Calculations on a Br atom occupying an O lattice site (Br<sub>O</sub>) in ordered Hf<sub>0.5</sub>Zr<sub>0.5</sub>O<sub>2</sub> (P2<sub>1</sub>) (ordered alloy, lattice site 2a, coordination shell Zr ×2, Hf ×1, O ×1 at avg. 2.21 Å) with r2SCAN (remark: this charge state isn't settled) yield a distance from the Br atom to its nearest neighbour, Zr (charge -2) of 2.51 Å and a displacement of the Br atom from the lattice site (charge -2) of 0.28 Å.